First-principles data

Within r²SCAN+U, CrNpO$_{6}$Ra$_{2}$ (Fm$\bar{3}$m) is found to have a distance to the next valence band of its spin of 0.63 eV.
Within r2SCAN, Cu$_{2}$Pd$_{2}$Pt$_{3}$ (C2/m) is found to have a volume of 14.3 Å³/atom.
Cu$_{8}$HfIn$_{3}$ (R3m) was studied in r2SCAN, where its reflectance (450 nm) equals 59 %, its reflectance (550 nm) equals 65 %, its reflectance (633 nm) equals 70 % and its reflectance (650 nm) equals 70 %.
PtAuGe3 (C2/m) was studied in r2SCAN, where its electrons per atom (filled shells, Pt 5d) equals 8.9, its band centre from the Fermi level (filled shells, Pt 5d) equals -4.15 eV, its electrons per atom (filled shells, Au 5d) equals 9.5, its band centre from the Fermi level (filled shells, Au 5d) equals -5.19 eV, its electrons per atom (filled shells, Ge 4s) equals 1.6 and its band centre from the Fermi level (filled shells, Ge 4s) equals -8.46 eV.
Within r²SCAN+rVV10, Ba$_{3}$Br$_{2}$CaP$_{2}$ (Cm) is found to have an energy above hull of 26 meV/atom, a cohesive energy of 4.18 eV/atom and a density of 4.08 g/cm³.
Ge$_{2}$P$_{2}$Sr (P4$_{2}$mc) was studied in r2SCAN, where its energy above hull equals 21 meV/atom, its cohesive energy equals 3.84 eV/atom and its density equals 4.15 g/cm³.
monoclinic Cr$_{3}$Te$_{4}$ was studied in r²SCAN+rVV10, where its mean Bader basin volume (Cr) equals 12.6 Å³ and its mean Bader basin volume (Te) equals 33.6 Å³.
Ge$_{4}$Ir$_{3}$La$_{2}$Nb (P$\bar{4}$m2) was studied in r2SCAN, where its interband ε2 (0.5 eV) equals 54, its interband ε2 (0.75 eV) equals 36, its interband ε2 (1 eV) equals 25, its interband ε2 (1.25 eV) equals 24, its interband ε2 (1.5 eV) equals 24 and its interband ε2 (2 eV) equals 15.
SbSe$_{6}$Tl$_{3}$Y$_{2}$ (C2/m) was studied in HSE06, where its calculated band gap equals 1.04 eV.
Pd4Ag3Zn2 (C2/m) was studied in r2SCAN, where its mean Bader basin volume (Pd) equals 16.7 Å³, its mean Bader basin volume (Ag) equals 15.7 Å³ and its mean Bader basin volume (Zn) equals 12.1 Å³.
ScSnTe (P4/nmm) was studied in HSE06, where its calculated band gap equals 0.00 eV.
CaCl$_{6}$RbTl (P312) was studied in r²SCAN+rVV10, where its electron density of states mass equals 1.0 m_e, its effective density of conduction states at 300 K equals 2.6e+19 per cm³, its distance to the next conduction band equals 4.02 eV, its hole mass equals 14 m_e, its hole density of states mass equals 20 m_e and its effective density of valence states at 300 K equals 2.3e+21 per cm³.
Within r2SCAN, V4Mo4Cr (I4/mmm) is found to have a resistivity times mean free path along worst axis of 9.24 ×10⁻¹⁶ Ω m² and a spin polarisation of current of 3 %.
Within r2SCAN, Ba$_{4}$CaO$_{12}$Ta$_{3}$ (Im$\bar{3}$m) is found to have a nearest neighbours (Ta–O) of 1.93 Å, a nearest neighbours (Ca–O) of 2.23 Å and a nearest neighbours (Ba–O) of 2.94 Å.
Within r2SCAN, B$_{4}$F$_{2}$HgO$_{6}$ (P$\bar{1}$) is found to have a mean Bader charge (Hg) of 1.29 e, a mean Bader charge (B) of 2.45 e, a mean Bader charge (O) of -1.57 e and a mean Bader charge (F) of -0.85 e.
K3MgPu2O9 (Cm) was studied in r²SCAN+U, where its electrons per atom (filled shells, K 3p) equals 6.0, its band centre from the valence band top (filled shells, K 3p) equals -11.99 eV, its electrons per atom (filled shells, Pu 6d) equals 1.6, its band centre from the valence band top (filled shells, Pu 6d) equals -3.68 eV, its electrons per atom (filled shells, Pu 5f) equals 4.7 and its band centre from the valence band top (filled shells, Pu 5f) equals -2.48 eV.